Calculated properties

2-atom iridium nucleus on the clean TiN(100) surface, lowest heaped or upright form by r2SCAN+rVV10 -> smallest Ir-Ir separation within the cluster 2.29 Å, d_min(N_surf) 1.96 Å, cluster charge by Bader (QTAIM) partitioning -0.86 e, sum of the Hirshfeld spin moments of the cluster atoms 1.5 μ_B, adhesion energy of the cluster to the support, without cluster relaxation energy (positive = attractive) 5.16 eV
gas-phase dissociative ionization e⁻ + SnMeBr3 → SnBr3 + CH3⁺ + 2 e⁻ by PBE0-D3(BJ)//ωB97X-D3(BJ) (remark: not checked against measurements) -> minimum energy thermochemically required for the reaction at 0 K 12.66 eV
solid Ti(C7H7)(C5H4Me) (C7H7 has SMILES C1=CC=C[CH-]C=C1), molecular crystal, space group P21/c, 4 formula units per primitive cell, hypothetical packing copied from the Zr analogue by r2SCAN+rVV10//rev-vdW-DF2 (remark: the same calculation in rev-vdW-DF2 missed its lab check on differences between like compounds; melting and decomposition are ignored; a very soft mode may overstate the entropy and pressure) -> log10 of the 25 °C saturation vapor pressure in Pa -2.3, log10 of the 50 °C saturation vapor pressure in Pa -1.0, log10 of the 100 °C saturation vapor pressure in Pa 1.2, log10 of the 150 °C saturation vapor pressure in Pa 2.9, temperature at which the vapour pressure of the solid reaches 1 Torr 399 K
AlCu (C2/m, no. 12), interstitial Cu (Cu_i), cell with β = 125° by PBEsol + defect scattering theory (remark: not checked against measurements) -> isotropic average of the dilute-limit defect resistivity per at.% 2.49 μΩ cm per at.%
SO2 on trimethylsilylated α-cristobalite SiO2(101) (2.4 OSiMe3 and 2.4 OH per nm²), coverage 0.61 per nm², reacted: CH3SO2 (with CH3 from the surface, on Si) by rev-vdW-DF2//r2SCAN+rVV10 (remark: not checked against measurements; one of several forms of this termination; other products may be lower) -> reaction energy for chemisorption from the gas, with reaction at the surface (negative = exothermic) -1.09 eV
Al_Ta substitutional defect in amorphous Ru50Ta50, mean over sites by RPBE on r2SCAN geometries (remark: not checked against measurements; a learned potential made the glass; only 2 sites gave a value) -> substitutional formation energy referenced to bulk Al and bulk Ta -0.23 eV
amorphous In-Ga-Zn oxide (In:Ga:Zn = 2:1:1), O atom (bonded to 1 In and 3 Zn; 3.54 Å from the defect) at interstitial H (charge +1; as a hydroxyl; nearest metals Zn at 2.3 Å, In at 2.6 Å, In at 2.7 Å, In at 2.9 Å and In at 2.9 Å) by HSE06 on r2SCAN geometries (remark: such values missed their lab check; a learned potential made the glass) -> oxygen-17 quadrupolar coupling C_Q 3.93 MHz
surface reaction Al(N(CH3)2)3(ads) + RhCl3(ads) → Al(N(CH3)2)3Cl(ads) + RhCl2(ads) on Al/Rh-terminated RhAl(110) by optB88-vdW//rev-vdW-DF2 (remark: this method puts whole depositions too far uphill) -> reaction energy for separately adsorbed reactants and products -0.71 eV